Calculated properties

LAK on r²SCAN geometries predicts that a Zn atom (bonded to 4 O; 2.55 Å from the defect) at an O vacancy holding two H (charge +2; as one H on metal and a hydroxyl; the missing O was bonded to 2 Ga and 1 Zn; nearest metals Ga at 1.4 Å, Zn at 1.9 Å, Ga at 2.3 Å, Zn at 3.6 Å and Zn at 3.6 Å) in amorphous ternary oxide containing gallium and zinc in a mole ratio of 1 to 5 (remark: such values missed their lab check; a learned potential made the glass; includes a lasting rearrangement of the glass) has a ⁶⁷Zn C_Q of 23.4 MHz.
LAK on r²SCAN geometries predicts that a Zn atom (bonded to 4 O; to 5 O without the defect; 3.82 Å from the defect) at an O vacancy (charge +2; the missing O was bonded to 1 In, 1 Ga and 1 Zn; nearest metals Zn at 2.1 Å, In at 2.5 Å, Ga at 3.0 Å, Ga at 3.1 Å and Ga at 3.5 Å) in a-InGaZnO₄ (cooling rate 270 K/ps) (remark: such values missed their lab check; a learned potential made the glass) has a ⁶⁷Zn C_Q of -20.6 MHz.
HSE06 on r²SCAN geometries predicts that a Zn atom (bonded to 5 O at 1.97 to 2.19 Å) in amorphous mixed oxide of indium, gallium and zinc in the atomic proportions 2:2:1 (defect-free, quenched sample 6) (remark: such values missed their lab check; a learned potential made the glass) has a ⁶⁷Zn C_Q of -9.9 MHz.
r²SCAN with semicore states gives a Zn atom (bonded to 4 O at 1.94 to 2.05 Å) in amorphous mixed oxide of indium, gallium and zinc in the atomic proportions 2:1:1 (defect-free, quenched sample 3) (remark: such values missed their lab check; a learned potential made the glass) a ⁶⁷Zn C_Q of 22.2 MHz.
DFT (r2SCAN) gives a Zn atom (bonded to 4 O; 3.89 Å from the defect) at an O vacancy (charge 0; the missing O was bonded to 3 In; nearest metals In at 1.8 Å, In at 1.9 Å, In at 2.5 Å, In at 3.2 Å and Zn at 3.5 Å) in amorphous In-Ga-Zn oxide (In:Ga:Zn = 2:1:2) (remark: such values missed their lab check; a learned potential made the glass) a ⁶⁷Zn C_Q of 25.2 MHz and a η (EFG) of 0.76.
LAK on r²SCAN geometries gives a Zn atom (bonded to 4 O; 2.94 Å from the defect) at an O vacancy (charge +2; the missing O was bonded to 4 Zn; nearest metals Zn at 1.9 Å, Zn at 2.0 Å, Zn at 2.1 Å, Zn at 2.5 Å and Zn at 2.9 Å) in amorphous In-Zn oxide (In:Zn = 1:5) (remark: such values missed their lab check; a learned potential made the glass) a ⁶⁷Zn C_Q of 17.7 MHz.
LAK on r²SCAN geometries predicts that a Zn atom (bonded to 4 O; 3.40 Å from the defect) at an O vacancy (charge +2; the missing O was bonded to 1 In and 3 Zn; nearest metals Zn at 2.4 Å, Zn at 2.4 Å, Zn at 2.4 Å, In at 2.6 Å and Zn at 3.1 Å) in amorphous mixed oxide of indium, gallium and zinc in the atomic proportions 1:1:4 (remark: such values missed their lab check; a learned potential made the glass; includes a lasting rearrangement of the glass) has a ⁶⁷Zn C_Q of 20.4 MHz.
HSE06 on r²SCAN geometries gives a Zn atom (with a share of the trapped electrons; neighbours O at 2.00, 2.05 and 2.46 Å; nearest metal Zn at 2.51 Å; 1.84 Å from the defect) at an O vacancy (charge 0; the missing O was bonded to 2 In and 2 Zn; nearest metals Zn at 1.7 Å, Zn at 1.8 Å, In at 2.4 Å, In at 2.7 Å and Zn at 2.7 Å) in amorphous mixed oxide of indium, gallium and zinc in the atomic proportions 5:1:3 (remark: such values missed their lab check; a learned potential made the glass) a ⁶⁷Zn C_Q of 31.4 MHz and a η (EFG) of 0.66.
DFT (r2SCAN) predicts that a Zn atom (bonded to 5 O; 3.49 Å from the defect) at interstitial H (charge -1; as H on metal; nearest metals In at 1.9 Å, In at 1.9 Å, Zn at 3.5 Å, Zn at 3.5 Å and In at 3.6 Å) in amorphous mixed oxide of indium, gallium and zinc in the atomic proportions 4:2:3 (remark: such values missed their lab check; a learned potential made the glass; usually not the lowest form at this charge; includes a lasting rearrangement of the glass) has a ⁶⁷Zn C_Q of 16.0 MHz and a η (EFG) of 0.84.
HSE06 on r²SCAN geometries gives a Zn atom (bonded to 5 O; to 4 O without the defect; 3.78 Å from the defect) at interstitial H (charge -1; as H on metal; nearest metals Ga at 1.6 Å, Zn at 2.1 Å, In at 3.1 Å, Zn at 3.2 Å and In at 3.3 Å) in amorphous mixed oxide of indium, gallium and zinc in the atomic proportions 3:1:2 (remark: such values missed their lab check; a learned potential made the glass; usually not the lowest form at this charge; includes a lasting rearrangement of the glass) a ⁶⁷Zn C_Q of 23.8 MHz.
HSE06 on r²SCAN geometries gives a Zn atom (neighbours O at 1.89, 1.94, 2.03 and 2.22 Å; nearest metal Ga at 3.22 Å; 2.47 Å from the defect) at interstitial H (charge +1; as a hydroxyl; nearest metals In at 2.5 Å, Zn at 2.5 Å, Zn at 2.5 Å, Ga at 2.9 Å and In at 3.2 Å) in amorphous mixed oxide of indium, gallium and zinc in the atomic proportions 1:1:2 (remark: such values missed their lab check; a learned potential made the glass) a ⁶⁷Zn C_Q of 29.8 MHz and a η (EFG) of 0.39.
HSE06 on r²SCAN geometries predicts that a Zn atom (bonded to 4 O; 3.60 Å from the defect) at an O vacancy (charge +2; the missing O was bonded to 1 In and 3 Zn; nearest metals Zn at 1.7 Å, In at 2.0 Å, Zn at 2.6 Å, Zn at 3.1 Å and Zn at 3.2 Å) in amorphous In-Zn oxide (In:Zn = 1:3) (remark: such values missed their lab check; a learned potential made the glass) has a ⁶⁷Zn C_Q of 30.0 MHz.
DFT (r2SCAN) predicts that a Zn atom (bonded to 4 O at 1.91 to 2.14 Å) in amorphous In-Ga-Zn oxide (In:Ga:Zn = 5:1:6) (defect-free, quenched sample 4) (remark: such values missed their lab check; a learned potential made the glass) has a ⁶⁷Zn C_Q of 27.9 MHz and a η (EFG) of 0.67.
LAK on r²SCAN geometries predicts that a Zn atom (bonded to 4 O; 2.70 Å from the defect) at an O vacancy holding one H (charge -1; as H on metal; the missing O was bonded to 1 In, 2 Ga and 1 Zn; nearest metals Ga at 1.3 Å, In at 1.7 Å, Zn at 2.7 Å, Ga at 3.1 Å and Zn at 3.3 Å) in amorphous mixed oxide of indium, gallium and zinc in the atomic proportions 2:1:3 (remark: such values missed their lab check; a learned potential made the glass; metals trap two of the electrons, and in HSE06 such forms are almost never as stable as charge +1) has a ⁶⁷Zn C_Q of 30.2 MHz.
HSE06 on r²SCAN geometries predicts that a Zn atom (bonded to 4 O; to 5 O without the defect; 3.38 Å from the defect) at an O vacancy (charge 0; the missing O was bonded to 2 In and 1 Ga; nearest metals In at 2.2 Å, In at 2.3 Å, Ga at 2.9 Å, In at 3.0 Å and Zn at 3.4 Å) in amorphous mixed oxide of indium, gallium and zinc in the atomic proportions 2:3:1 (remark: such values missed their lab check; a learned potential made the glass; it may ionize in a larger cell) has a ⁶⁷Zn C_Q of -22.0 MHz.
LAK on r²SCAN geometries predicts that a Zn atom (bonded to 5 O at 1.90 to 2.29 Å) in amorphous ternary oxide containing gallium and zinc in a mole ratio of 5 to 1 (defect-free, quenched sample 2) (remark: such values missed their lab check; a learned potential made the glass) has a ⁶⁷Zn C_Q of -24.2 MHz.
HSE06 on r²SCAN geometries gives a Zn atom (bonded to 4 O at 1.92 to 2.06 Å) in amorphous mixed oxide of indium, gallium and zinc in the atomic proportions 1:2:1 (defect-free, quenched sample 1) (remark: such values missed their lab check; a learned potential made the glass; the sign means little, as η is near 1) a ⁶⁷Zn C_Q of 19.6 MHz.
LAK on r²SCAN geometries predicts that a Zn atom (bonded to 4 O at 1.92 to 2.00 Å) in amorphous ternary oxide containing gallium and zinc in a mole ratio of 1 to 2 (defect-free, quenched sample 2) (remark: such values missed their lab check; a learned potential made the glass) has a ⁶⁷Zn C_Q of 17.1 MHz.
DFT (r2SCAN) predicts that a Zn atom (neighbours O at 1.87, 1.97, 1.99 and 2.00 Å; nearest metal Zn at 3.08 Å; 2.41 Å from the defect) at interstitial H (charge +1; as a hydroxyl; nearest metals Zn at 2.4 Å, In at 2.4 Å, Zn at 2.5 Å, Zn at 2.7 Å and Zn at 2.7 Å) in amorphous mixed oxide of indium, gallium and zinc in the atomic proportions 1:3:2 (remark: such values missed their lab check; a learned potential made the glass) has a ⁶⁷Zn C_Q of 32.2 MHz and a η (EFG) of 0.40.
DFT (r2SCAN) predicts that a Zn atom (bonded to 4 O; 3.83 Å from the defect) at interstitial H (charge -1; as H on metal; nearest metals Zn at 1.6 Å, Zn at 1.7 Å, Zn at 2.4 Å, Zn at 2.8 Å and Ga at 3.5 Å) in amorphous ternary oxide containing gallium and zinc in a mole ratio of 2 to 1 (remark: such values missed their lab check; a learned potential made the glass; usually not the lowest form at this charge; includes a lasting rearrangement of the glass) has a ⁶⁷Zn C_Q of 33.4 MHz and a η (EFG) of 0.32.
HSE06 on r²SCAN geometries gives a Zn atom (bonded to 5 O; 3.77 Å from the defect) at an O vacancy holding one H (charge -1; as H on metal; the missing O was bonded to 3 In and 1 Zn; nearest metals Ga at 1.7 Å, In at 1.7 Å, In at 2.5 Å, In at 2.9 Å and Zn at 3.2 Å) in amorphous mixed oxide of indium, gallium and zinc in the atomic proportions 4:1:1 (remark: such values missed their lab check; a learned potential made the glass; metals trap two of the electrons, and in HSE06 such forms are almost never as stable as charge +1) a ⁶⁷Zn C_Q of 14.9 MHz.
r²SCAN with semicore states gives a Zn atom (bonded to 4 O at 1.96 to 2.07 Å) in amorphous ternary oxide containing indium and zinc in a mole ratio of 1 to 1 (defect-free, quenched sample 3) (remark: such values missed their lab check; a learned potential made the glass) a ⁶⁷Zn C_Q of 18.0 MHz.
DFT (r2SCAN) predicts that a Zn atom (bonded to 4 O; 2.27 Å from the defect) at interstitial H (charge -1; as H on metal; nearest metals Zn at 1.7 Å, Zn at 1.9 Å, Zn at 2.3 Å, Zn at 2.8 Å and Zn at 3.0 Å) in amorphous Ga-Zn oxide (Ga:Zn = 1:1) (remark: such values missed their lab check; a learned potential made the glass; usually not the lowest form at this charge; includes a lasting rearrangement of the glass) has a ⁶⁷Zn C_Q of -20.8 MHz and a η (EFG) of 0.04.